DFT results

| Formula | Symmetry | System | Method | Remark | Result |
|---|---|---|---|---|---|
| monoclinic Bi1 Br1 Ca1 S2 | C2/m | arsenic-for-sulfur substitution (4-fold site), 1/12 substitution | r²SCAN | - | substitution energy E_sub 2.4 eV |
| monoclinic Ga4 Mg1 O8 Zn1 | C2/m | neutral vacancy on the oxygen sublattice (next to 3 Ga and 1 Mg), 28-atom cell, chemical potentials of the pure elements | SevenNet-0 (machine-learned potential) | - | E_form 5.5 eV |
| orthorhombic Mg2 Pd3 Pt1(010) surface | Cmmm | thickness t = 6.1 Å | HSEsol | - | density of electronic states g(E) within roughly 0.2 eV on either side of the Fermi level 0.438 states/eV per atom |
| AlB2-type titanium diboride | P6/mmm | - | GGA-PBEsol | - | density of electronic states g(E) within roughly 0.4 eV on either side of the Fermi level 0.134 states/eV per atom |
| Pt2Cu | Pnma | (100) surface, 7.6 Å film | HSE | - | density of electronic states g(E) within roughly 0.2 eV on either side of the Fermi level 0.558 states/eV per atom |
| monoclinic O4 Rh1 Sb1 | P2₁/c | titanium-for-antimony substitution, 25% Ti-doped | LAK | doubtful | total magnetic moment per cell 0.003 μB; largest local magnetic moment (spin contribution) 0.004 μB |
| LaCO | C2/m | (010) surface, 5.9 Å film | MACE-MPA-0 (machine-learned potential) | - | surface energy per unit area 0.9 J m⁻² |
| triclinic Al6 Co6 Li6 Nb4 Ta1 V1 | P1 | - | CAM-B3LYP | - | cell volume per atom 13 Å^3/atom |